DFT results

| compound | symmetry | system | functional | result |
|---|---|---|---|---|
| Sc3Co2Ga | P4/mmm, #123 | manganese atom occupying a cobalt lattice site, site fraction 1/8 | r2SCAN meta-GGA | DOS near EF (about ±0.4 eV) 0.509 states/eV per atom; near-EF spin polarization 2.34 %; largest local magnetic moment (spin contribution) 3.437 Bohr magnetons |
| delafossite PtCoO2 | - | calcium atom occupying a platinum lattice site, dopant: Ca, 7.69% | DFT (PBEsol) | DOS near EF (about ±0.4 eV) 0.215 states/eV per atom |
| D022 niobium trialuminide | - | nickel atom occupying a niobium lattice site, site fraction 1/9 | HSE06 hybrid DFT | DOS near EF (about ±0.4 eV) 0.125 states/eV per atom |
| Sc2AlN | P63/mmc, #194 | indium atom occupying an aluminum lattice site, site fraction 1/8 | TASK | DOS near EF (about ±0.4 eV) 0.448 states/eV per atom |